Compound	Symmetry	Method	Remark	ZnS–ZnSe mixing energy (F-43m endmembers as reference) [meV/atom]
S1 Se1 Zn2	P-4m2	r2SCAN	doubtful: it includes the strain energy of another functional's geometry	10.06